| crystal | system | method | remark | result |
|---|---|---|---|---|
| SiF4(a) → SiF3(a) + F(a) on the Ir(211) surface with a preadsorbed silicon density of 16.4 atoms/nm² | surface cell area 1.09 nm² | r2SCAN+rVV10//rev-vdW-DF2 | not checked against measurements; the surface itself rearranges; the layer rearranges into a lower form than its reference; the layer is metastable | reaction energy (each species adsorbed separately) -0.80 eV |
| 4H-SiC with SiO2 films on its polar faces | Si atom (bonded to 4 O at 1.53 to 1.69 Å; 1.5 Å from the defect's centre; 3.7 Å into the amorphous SiO2 from the interface at the Si face (0001) of 4H-SiC) at an O dangling bond (backed by one Si) (charge -1; 3.4 Å into the amorphous SiO2 from the interface at the Si face (0001) of 4H-SiC) in a stack | HSE06 ΔSCF | atoms' shifts narrowly missed their lab check; one small model of the interface; the frozen core made Si's shifts 12% too large in test molecules; includes this model's interface dipole | core-level Si 2p binding-energy shift (relative to the mean line inside the 4H-SiC without the defect) -0.35 eV |
| CaMgSi2O6 (amorphous) | reaction Mg-O + H2O → Mg-OH + H-O of one molecule with one Mg-O bond, at one 1.91 Å bond picked as typical, with the attacked Mg bonded to 4 O, and the leaving O to 1 Si, 1 Mg and 1 Ca at angles of 98° and 142° to the bond | PBE0-D3(BJ) on r2SCAN+rVV10 geometries | a learned potential made the glass; the attacked bond doesn't fully break | calculated gap of the cell at Γ (at the transition state) 6.40 eV; calculated gap of the cell at Γ (in the product) 6.53 eV |
| substitutional Ti on Si sites at the (101) twin boundary in C54 TiSi2 | 1.24 solutes/nm², a < b < c setting | r2SCAN meta-GGA | - | shortest Ti-Si distance 2.53 Å; shortest Ti-Ti distance 2.68 Å; Bader charge of the Ti solute 0.97 e; expansion normal to the boundary, relative to the clean one 0.06 Å |